| compound | system | method | remark | bonded C–O distance [Å] | bonded C–Mo distance [Å] | vertical distance above the highest heavy atom of the adsorbate-free surface [Å] |
|---|---|---|---|---|---|---|
| bare Pd(111) | C atom (bonded to O and Mo; one of 3 alike) of intact adsorbed Mo(CO)6, coverage 0.95 per nm² | r2SCAN+rVV10 | at best metastable, as a reacted form is lower | 1.14 | 2.00 | 3.7 |